Calculated properties

According to DFT-r2SCAN, the AuReN₂(100) surface in P4₂/mmc, No. 131 has a surface formation energy of 0.44 J/m2.